r2SCAN0 run on LiBiO3 (R-3), on the lattice of LiNbO3 finished: calculated Eg = 4.03 eV; vs experimental value: unstrained LiBiO3 (Pccn): optical gap 1.7 eV (diffuse reflectance)
DFT-PBEsol run on SrBaZr2O6 (P4/mmm, No. 123), strained +4.5% in shear between [001] and [100] finished: calculated Eg = 3.01 eV